Computed values

Calculations on the (100) surface of CuAu-ordered GaAlAs2 in P-4m2 with r2SCAN+rVV10 yield a semilocal IP of 5.38 eV and a CBM depth below vacuum (semi-local functional) of 3.90 eV.

With r2SCAN+rVV10, we obtain for the Sn4(CO3)I6·H2O(110) surface in #11 a semilocal IP of 5.68 eV and a CBM depth below vacuum (semi-local functional) of 3.41 eV.

With r2SCAN+rVV10, we obtain for the Sc2GeO5(10-1) surface in #15 a semilocal IP of 7.97 eV and a CBM depth below vacuum (semi-local functional) of 2.95 eV.

With r²SCAN, we obtain for the Cu2CdGeTe3Se(221) surface in #8 a semilocal IP of 4.90 eV and a CBM depth below vacuum (semi-local functional) of 4.73 eV.

Calculations on the (100) surface of GaAl3O6 in P-1 with r²SCAN yield a semilocal IP of 8.36 eV and a CBM depth below vacuum (semi-local functional) of 3.70 eV.

With r2SCAN+D3, we obtain for the chalcopyrite copper gallium sulfide(110) surface in #122 a semilocal IP of 5.34 eV and a CBM depth below vacuum (semi-local functional) of 4.00 eV.

With r2SCAN+rVV10, we obtain for the LaGaTe2(0001) surface in #166 a semilocal IP of 4.14 eV and a CBM depth below vacuum (semi-local functional) of 3.48 eV.

With r2SCAN+rVV10, we obtain for the (010) surface of Li2Tl2GeTe4 in Ibam (atoms: as cut) a semilocal IP of 3.78 eV and a CBM depth below vacuum (semi-local functional) of 3.17 eV.

Calculations on the Cs2PtAs2(001) surface in #63 with r²SCAN yield a semilocal IP of 3.34 eV and a CBM depth below vacuum (semi-local functional) of 2.24 eV.

With r2SCAN+rVV10, we obtain for the Hg2BeTe3(101) surface in #9 a semilocal IP of 5.13 eV and a CBM depth below vacuum (semi-local functional) of 4.38 eV.

With r2SCAN+rVV10, we obtain for the ilmenite-type ZnMnO3(01-12) surface a semilocal IP of 6.46 eV and a CBM depth below vacuum (semi-local functional) of 4.37 eV.

With r²SCAN, we obtain for the Zr3SnO8(10-1) surface in #3 a semilocal IP of 6.77 eV and a CBM depth below vacuum (semi-local functional) of 2.60 eV.

Calculations on the cobalt antimony sulfide(100) surface in #198 (atoms: as cut) with r2SCAN+rVV10 yield a semilocal IP of 5.50 eV and a CBM depth below vacuum (semi-local functional) of 4.69 eV.

With r²SCAN, we obtain for the BeB2C2(010) surface in #59 (atoms: as cut) a semilocal IP of 2.66 eV and a CBM depth below vacuum (semi-local functional) of 2.25 eV.

With r²SCAN, we obtain for the triclinic CaGe2O5(110) surface a semilocal IP of 7.20 eV and a CBM depth below vacuum (semi-local functional) of 3.73 eV.

Calculations on the Y3CoO6(21-34) surface in #148 (against: CdTe) with r2SCAN+rVV10 (remark: about 0.6 eV more on a face of like energy) yield a semilocal IP of 4.37 eV and a CBM depth below vacuum (semi-local functional) of 2.23 eV.